formula; symmetry; system; method; result
ZrMoCN; P3m1, no. 156; -; AM05; "D(E) averaged from about 0.2 eV below to about 0.2 eV above E_F 0.374 states/eV per atom; mean carrier speed at the Fermi energy 3.815 10⁵ m/s"
D019 Fe3Ga; P63/mmc; (0001) surface, 4.1 Å film; DFT-PBE; "D(E) averaged from about 0.2 eV below to about 0.2 eV above E_F 1.202 states/eV per atom; DOS spin polarization near E_F -55.82 %; largest atomic spin magnetic moment 2.359 Bohr magnetons"